{"compound": "Hf2 N3 Sc1", "space_group": "P-3m1, No. 164", "method": "PBEsol", "bulk elastic modulus [GPa]": 257}
{"compound": "Hg6 S5 Se1", "space_group": "R3m, No. 160", "method": "PBEsol", "bulk elastic modulus [GPa]": 58}
{"compound": "F1 K2 O2 Rh1", "space_group": "P-3m1, No. 164", "method": "SOGGA11", "bulk elastic modulus [GPa]": 59}
{"compound": "Li3 Na1 Se4 Zr1", "space_group": "P-43m, No. 215", "method": "WC", "bulk elastic modulus [GPa]": 19}
{"compound": "B1 Bi1 Ga3 P3", "space_group": "Amm2, No. 38", "method": "PET-OMat-S (machine-learned potential)", "bulk elastic modulus [GPa]": 69}
{"compound": "Al2 Cu1 Ni1 Pt2", "space_group": "R3m, No. 160", "method": "PBEsol", "bulk elastic modulus [GPa]": 149}
{"compound": "Ba1 Ni2 Si2 Y1", "space_group": "P4mm, No. 99", "method": "HSE06", "remark": "doubtful: it relaxed to a cell whose proportions differ from the given one's by over 8%", "bulk elastic modulus [GPa]": 29}
{"compound": "HfRu3N4", "space_group": "Pm-3m", "method": "PET-OMat-S (machine-learned potential)", "bulk elastic modulus [GPa]": 280}
{"compound": "Al2 Ni1 Rh1", "space_group": "Cm, No. 8", "method": "PBEsol", "bulk elastic modulus [GPa]": 180}
{"compound": "Mo2 Ni1 Ru1", "space_group": "P4/mmm, No. 123", "method": "PET-OMat-S (machine-learned potential)", "bulk elastic modulus [GPa]": 259}
{"compound": "C4 Ta3 Zr1", "space_group": "I4/mmm, No. 139", "method": "PBEsol", "bulk elastic modulus [GPa]": 318}
{"compound": "Cu3Al2GaS6", "space_group": "C2/m", "method": "PBEsol", "bulk elastic modulus [GPa]": 81}
{"compound": "Hf3 S1 Se1", "space_group": "Cmcm, No. 63", "method": "PET-OMat-S (machine-learned potential)", "bulk elastic modulus [GPa]": 39}
{"compound": "Ni1 Pd3 Si2", "space_group": "P-4m2, No. 115", "method": "PET-OMat-S (machine-learned potential)", "bulk elastic modulus [GPa]": 157}
{"compound": "Hf1 S4 Sr2", "space_group": "I4/mmm, No. 139", "method": "PBEsol", "bulk elastic modulus [GPa]": 66}
{"compound": "hcp calcium", "method": "PET-OMAD-S (machine-learned potential)", "bulk elastic modulus [GPa]": 18, "measured": "Ca (fcc, Fm-3m): bulk modulus = 17 GPa"}
{"compound": "Mg4RhNi", "space_group": "P4/mmm", "method": "SevenNet-l3i5 (machine-learned potential)", "bulk elastic modulus [GPa]": 52}
{"compound": "ordered Cd0.25Zn0.75S0.25Te0.75", "space_group": "Amm2, No. 38", "method": "Stillinger-Weber (force field)", "bulk elastic modulus [GPa]": 59}
{"compound": "Fr2K3I2Br3", "space_group": "C2/m", "method": "PET-MAD-S 1.6 (machine-learned potential)", "bulk elastic modulus [GPa]": 9}
{"compound": "WMoN2", "space_group": "P3m1", "method": "HSE06", "bulk elastic modulus [GPa]": 309}
{"compound": "Cu5 Ir2", "space_group": "C2/m, No. 12", "method": "PBEsol", "bulk elastic modulus [GPa]": 214}
{"compound": "Ba2 Ga1 Si1 Zn2", "space_group": "P-6m2, No. 187", "method": "PBEsol", "bulk elastic modulus [GPa]": 43}
{"compound": "ordered In1.5Ga0.5BP3", "space_group": "P3m1, No. 156", "method": "PET-OMat-S+D3(BJ) (machine-learned potential)", "bulk elastic modulus [GPa]": 85}
{"compound": "Au1 Ba2 Cu1", "space_group": "Fm-3m, No. 225", "method": "HSE06", "bulk elastic modulus [GPa]": 26}